Formula & Symmetry & Functional & Remark & Result \\
\hline
La$_{2}$FeNiSi$_{4}$ & Amm2 & r²SCAN & metallic, and in good metals electrons carry most of the heat & B/G 1.51; speed of sound (longitudinal) 5.86 km s⁻¹; sound velocity v$_{T}$ (shear mode) 3.48 km s⁻¹; mean sound velocity v$_{m}$ 3.85 km s⁻¹; T$_{D}$ 435 K; κ$_{L}$,min 1.0 W m-1 K-1 \\
SrCu$_{2}$Ga$_{2}$Al & Cmcm & r²SCAN & - & lightness in the CIE L*a*b* color space 82; color coordinate a* 0.00; CIELAB b* -2; CIELAB chroma C* 2 \\
K$_{2}$BaMnV$_{2}$O$_{8}$ & P$\bar{3}$m1 & r²SCAN+U & - & stiffness coefficient c$_{11}$ 127 GPa; stiffness coefficient c$_{12}$ 53.3 GPa; stiffness coefficient c$_{13}$ 36.6 GPa; stiffness coefficient c$_{33}$ 151 GPa; stiffness coefficient c$_{44}$ 31.4 GPa; stiffness coefficient c$_{14}$ -1.4 GPa \\
Ag6Mo2O7ClF3 & P3m1 & r²SCAN & - & formation energy from the elements -1.4 eV atom⁻¹ \\